First-principles data

Within DFT-r2SCAN, tetragonal Nb5PdPt4 (#123) is found to have a unscreened plasma energy of free electrons of 6.08 eV, a least unscreened plasma energy over polarisations of 5.10 eV, a lowest plasmon of 13.45 eV, a plasmonic quality −ε1/ε2 at 633 nm of 0.32, a sunlight absorbed by an opaque piece of 35 % and a daylight through a 10 nm film of 17 %. Hf3PtCu2Zn3 (P-62m) was studied in DFT-r2SCAN, where its unscreened plasma energy of free electrons equals 3.51 eV, its least unscreened plasma energy over polarisations equals 2.29 eV, its lowest plasmon equals 13.88 eV, its sunlight absorbed by an opaque piece equals 43 %, its daylight through a 10 nm film equals 17 % and its width of hyperbolic range equals 0.00 eV. Mg6AlS8 (Fm-3m) was studied in DFT-r2SCAN, where its unscreened plasma energy of free electrons equals 1.95 eV, its lowest plasmon equals 1.26 eV, its width of clear window above plasmon equals 4.17 eV, its sunlight absorbed by an opaque piece equals 79 %, its daylight through a 10 nm film equals 95 % and its mean interband ε2 from 800 to 2500 nm equals 3.3. Sc2Rh2In (Immm) was studied in DFT-r2SCAN, where its unscreened plasma energy of free electrons equals 4.28 eV, its least unscreened plasma energy over polarisations equals 3.28 eV, its lowest plasmon equals 11.99 eV, its sunlight absorbed by an opaque piece equals 45 %, its daylight through a 10 nm film equals 25 % and its width of hyperbolic range equals 0.00 eV. Within DFT-r2SCAN, EuGdH4 (P4/mmm) is found to have a unscreened plasma energy of free electrons of 3.02 eV, a lowest plasmon of 14.32 eV, a sunlight absorbed by an opaque piece of 66 %, a daylight through a 10 nm film of 73 %, a width of hyperbolic range of 0.00 eV and a mean interband ε2 from 800 to 2500 nm of 9.4. tetragonal Ca2AuZn7 (#115) was studied in DFT-r2SCAN, where its unscreened plasma energy of free electrons equals 6.25 eV, its least unscreened plasma energy over polarisations equals 5.00 eV, its lowest plasmon equals 10.70 eV, its plasmonic quality −ε1/ε2 at 633 nm equals 1.9, its sunlight absorbed by an opaque piece equals 20 % and its daylight through a 10 nm film equals 37 %. Within r²SCAN+rVV10, orthorhombic Y4GaTe3 (#65) is found to have a unscreened plasma energy of free electrons of 3.30 eV, a least unscreened plasma energy over polarisations of 3.23 eV, a lowest plasmon of 15.50 eV, a sunlight absorbed by an opaque piece of 61 %, a daylight through a 10 nm film of 52 % and a width of hyperbolic range of 0.00 eV. hexagonal La2Ag2GeSi (#187) was studied in DFT-r2SCAN, where its unscreened plasma energy of free electrons equals 1.82 eV, its least unscreened plasma energy over polarisations equals 0.94 eV, its lowest plasmon equals 12.69 eV, its sunlight absorbed by an opaque piece equals 50 %, its daylight through a 10 nm film equals 33 % and its width of hyperbolic range equals 0.00 eV. MnNi6As (P4/mmm) was studied in DFT-r2SCAN, where its unscreened plasma energy of free electrons equals 4.19 eV, its least unscreened plasma energy over polarisations equals 4.14 eV, its lowest plasmon equals 17.20 eV, its plasmonic quality −ε1/ε2 at 633 nm equals 0.19, its sunlight absorbed by an opaque piece equals 36 % and its daylight through a 10 nm film equals 17 %. Pt9CuAl2 (P4/mmm) was studied in DFT-r2SCAN, where its unscreened plasma energy of free electrons equals 5.17 eV, its least unscreened plasma energy over polarisations equals 4.57 eV, its lowest plasmon equals 20.76 eV, its sunlight absorbed by an opaque piece equals 34 %, its daylight through a 10 nm film equals 14 % and its width of hyperbolic range equals 0.00 eV. Within DFT-r2SCAN, tetragonal LaAu4Al8Si (#139) is found to have a unscreened plasma energy of free electrons of 4.26 eV, a least unscreened plasma energy over polarisations of 3.24 eV, a lowest plasmon of 15.14 eV, a sunlight absorbed by an opaque piece of 42 %, a daylight through a 10 nm film of 29 % and a width of hyperbolic range of 0.00 eV. ullmannite (nickel antimonide sulfide) was studied in DFT-r2SCAN, where its unscreened plasma energy of free electrons equals 2.47 eV, its lowest plasmon equals 6.21 eV, its sunlight absorbed by an opaque piece equals 49 %, its daylight through a 10 nm film equals 28 % and its mean interband ε2 from 800 to 2500 nm equals 29. Within DFT-r2SCAN, hexagonal ScVC2 (#194) is found to have a unscreened plasma energy of free electrons of 4.48 eV, a least unscreened plasma energy over polarisations of 3.55 eV, a lowest plasmon of 11.80 eV, a sunlight absorbed by an opaque piece of 49 %, a daylight through a 10 nm film of 42 % and a width of hyperbolic range of 0.00 eV. Within DFT-r2SCAN, PrNi2B2C (I4/mmm) is found to have a unscreened plasma energy of free electrons of 4.77 eV, a least unscreened plasma energy over polarisations of 4.09 eV, a sunlight absorbed by an opaque piece of 46 %, a daylight through a 10 nm film of 23 % and a mean interband ε2 from 800 to 2500 nm of 11. Within DFT-r2SCAN, rhombohedral Ba2In17 (#166) is found to have a unscreened plasma energy of free electrons of 4.62 eV, a least unscreened plasma energy over polarisations of 4.41 eV, a lowest plasmon of 10.53 eV, a plasmonic quality −ε1/ε2 at 633 nm of 1.3, a sunlight absorbed by an opaque piece of 17 % and a daylight through a 10 nm film of 14 %. Within DFT-r2SCAN, tetragonal La5Ru2Ga (#140) is found to have a unscreened plasma energy of free electrons of 2.33 eV, a least unscreened plasma energy over polarisations of 2.01 eV, a lowest plasmon of 11.15 eV, a plasmonic quality −ε1/ε2 at 633 nm of 0.26, a sunlight absorbed by an opaque piece of 37 % and a daylight through a 10 nm film of 19 %. tetragonal CaAg4In8 (#139) was studied in DFT-r2SCAN, where its unscreened plasma energy of free electrons equals 5.27 eV, its lowest plasmon equals 10.87 eV, its plasmonic quality −ε1/ε2 at 633 nm equals 1.0, its sunlight absorbed by an opaque piece equals 21 %, its daylight through a 10 nm film equals 16 % and its width of hyperbolic range equals 0.00 eV. trigonal NiRh2In3 (#164) was studied in DFT-r2SCAN, where its unscreened plasma energy of free electrons equals 4.59 eV, its least unscreened plasma energy over polarisations equals 4.36 eV, its lowest plasmon equals 12.25 eV, its plasmonic quality −ε1/ε2 at 633 nm equals 0.13, its sunlight absorbed by an opaque piece equals 43 % and its daylight through a 10 nm film equals 38 %. Within DFT-r2SCAN, ScIr4ZnGa2 (P4/mmm) is found to have a unscreened plasma energy of free electrons of 4.83 eV, a lowest plasmon of 19.59 eV, a sunlight absorbed by an opaque piece of 49 %, a daylight through a 10 nm film of 24 %, a width of hyperbolic range of 0.00 eV and a mean interband ε2 from 800 to 2500 nm of 17. Within DFT-r2SCAN, tetragonal ScTaPd6 (#123) is found to have a unscreened plasma energy of free electrons of 2.31 eV, a least unscreened plasma energy over polarisations of 2.10 eV, a lowest plasmon of 9.34 eV, a sunlight absorbed by an opaque piece of 42 %, a daylight through a 10 nm film of 8 % and a width of hyperbolic range of 0.00 eV. Within DFT-r2SCAN, YPdZnSi2 (I-4m2) is found to have a unscreened plasma energy of free electrons of 4.49 eV, a least unscreened plasma energy over polarisations of 4.15 eV, a lowest plasmon of 16.18 eV, an interband onset of 0.57 eV, a sunlight absorbed by an opaque piece of 47 % and a daylight through a 10 nm film of 29 %. orthorhombic Ca3Zn2Sn (#65) was studied in DFT-r2SCAN, where its unscreened plasma energy of free electrons equals 5.38 eV, its least unscreened plasma energy over polarisations equals 5.14 eV, its lowest plasmon equals 11.66 eV, its plasmonic quality −ε1/ε2 at 633 nm equals 0.55, its sunlight absorbed by an opaque piece equals 34 % and its daylight through a 10 nm film equals 37 %. Within r²SCAN+rVV10, monoclinic SrPt2SnBi (#11) is found to have a unscreened plasma energy of free electrons of 3.84 eV, a least unscreened plasma energy over polarisations of 2.52 eV, a lowest plasmon of 11.80 eV, a plasmonic quality −ε1/ε2 at 633 nm of 0.40, a sunlight absorbed by an opaque piece of 40 % and a daylight through a 10 nm film of 34 %. hexagonal LaRh3Pt2 (#191) was studied in DFT-r2SCAN, where its unscreened plasma energy of free electrons equals 4.98 eV, its least unscreened plasma energy over polarisations equals 4.67 eV, its lowest plasmon equals 8.94 eV, its plasmonic quality −ε1/ε2 at 633 nm equals 0.55, its sunlight absorbed by an opaque piece equals 31 % and its daylight through a 10 nm film equals 21 %. Within DFT-r2SCAN, hexagonal Ag5Zn (#189) is found to have a unscreened plasma energy of free electrons of 8.35 eV, a least unscreened plasma energy over polarisations of 8.11 eV, a plasmonic quality −ε1/ε2 at 633 nm of 4.5, a sunlight absorbed by an opaque piece of 11 %, a daylight through a 10 nm film of 42 % and a mean interband ε2 from 800 to 2500 nm of 26. tetragonal NiPtCu (#107) was studied in DFT-r2SCAN, where its unscreened plasma energy of free electrons equals 6.23 eV, its least unscreened plasma energy over polarisations equals 5.98 eV, its plasmonic quality −ε1/ε2 at 633 nm equals 0.55, its sunlight absorbed by an opaque piece equals 29 %, its daylight through a 10 nm film equals 22 % and its width of hyperbolic range equals 0.00 eV. Within DFT-r2SCAN, Sr2Pd3Bi (R-3m) is found to have a unscreened plasma energy of free electrons of 4.29 eV, a least unscreened plasma energy over polarisations of 3.59 eV, a lowest plasmon of 10.17 eV, a plasmonic quality −ε1/ε2 at 633 nm of 0.43, a sunlight absorbed by an opaque piece of 39 % and a daylight through a 10 nm film of 37 %. Within DFT-r2SCAN, monoclinic Ca8Au2Bi (#12) is found to have a unscreened plasma energy of free electrons of 2.29 eV, a least unscreened plasma energy over polarisations of 2.04 eV, a lowest plasmon of 10.32 eV, a plasmonic quality −ε1/ε2 at 633 nm of 0.59, a sunlight absorbed by an opaque piece of 42 % and a daylight through a 10 nm film of 44 %. hexagonal Ca5Bi3O12 (#189) was studied in DFT-r2SCAN, where its unscreened plasma energy of free electrons equals 1.86 eV, its least unscreened plasma energy over polarisations equals 1.41 eV, its lowest plasmon equals 1.17 eV, its interband onset equals 2.86 eV, its width of clear window above plasmon equals 1.69 eV and its sunlight absorbed by an opaque piece equals 83 %. Within DFT-r2SCAN, Cu3Zn4Ga (Pmma) is found to have a unscreened plasma energy of free electrons of 7.45 eV, a least unscreened plasma energy over polarisations of 6.87 eV, a lowest plasmon of 13.88 eV, a plasmonic quality −ε1/ε2 at 633 nm of 0.42, a sunlight absorbed by an opaque piece of 24 % and a daylight through a 10 nm film of 13 %. Y3NiHg2In3 (P-62m) was studied in DFT-r2SCAN, where its unscreened plasma energy of free electrons equals 3.31 eV, its least unscreened plasma energy over polarisations equals 2.03 eV, its lowest plasmon equals 12.93 eV, its plasmonic quality −ε1/ε2 at 633 nm equals 0.16, its sunlight absorbed by an opaque piece equals 44 % and its daylight through a 10 nm film equals 29 %. Within DFT-r2SCAN, Ca3YAu4 (Im-3m) is found to have a unscreened plasma energy of free electrons of 6.22 eV, a lowest plasmon of 11.01 eV, a plasmonic quality −ε1/ε2 at 633 nm of 0.99, a sunlight absorbed by an opaque piece of 32 %, a daylight through a 10 nm film of 60 % and a mean interband ε2 from 800 to 2500 nm of 7.6.